| formula | symmetry | case | method | remark | density of electronic states g(E) within roughly 0.2 eV on either side of the Fermi level [states/eV per atom] |
|---|---|---|---|---|---|
| hexagonal Ru3Ga | #194 | - | LDA | doubtful: the average over energy may be far from the value at the Fermi level itself, and can even change the other way | 1.489 |
| orthorhombic Cu2Al3 | #71 | -0.8% uniaxial deformation along [100] | PW91 | - | 0.349 |